Calculations on Zn2CdCs2O4 (C2/m, No. 12) with r2SCAN shifted to the HSE06 gap yield a RI (long-wavelength limit) of 1.95, an optical permittivity ε_opt of 3.79, an index of refraction at 589 nm of 2.01, a long-wavelength refractive-index anisotropy of 0.067, a birefringence at 589 nm of 0.077 and an Abbe number of 20.
With r2SCAN+rVV10, we obtain for C10H10O2S2 (C2/c, No. 15) a bandgap pressure coefficient α_P of -163 meV/GPa, a computed ∂E_g/∂(ln V) of 1.88 eV, a computed volume deformation potential of the minimum direct band gap of 1.82 eV and a hydrostatic bulk modulus of 11.5 GPa.
With r²SCAN, we obtain for Co4GdB (P6/mmm, No. 191) a Gd 5d PDOS per atom integrated over occupied states of 2.4, an occupied Gd 5d band center relative to the Fermi level of -2.92 eV, a Gd 4f PDOS per atom integrated over occupied states of 7.0, an occupied Gd 4f band center relative to the Fermi level of -4.79 eV, a Co 3d PDOS per atom integrated over occupied states of 7.8 and an occupied Co 3d band center relative to the Fermi level of -2.50 eV.
With r²SCAN, we obtain for IrRhFeW (I-4m2, No. 119) a C_abs/V of a small sphere in water (400–700 nm) of 7.7 μm²/μm³ and a C_abs/V of a small sphere in water (700–1350 nm) of 4.0 μm²/μm³.
Calculations on Al4Mn3Si2 (C2, No. 5) with r²SCAN yield a d ln μ/d ln V of the magnetic moment μ of 3.92 and a hydrostatic bulk modulus of 89.0 GPa.
With r2SCAN+rVV10, we obtain for Pt2Sr2Sb (C2/c, No. 15) an E_form of -0.99 eV per atom.
Calculations on BiCu4SrP2 (P4/mmm, No. 123) with r²SCAN yield a color coordinate L* of 69, a redness (a*) of 5, a CIELAB b* of 3 and a chroma (C*_ab) of 6.
Calculations on C2H5NO (R3c, No. 161) with r2SCAN+rVV10 yield an electron effective mass in the ab plane of 2.0 m₀ and an effective mass of electrons along the crystallographic c axis of 3.5 m₀.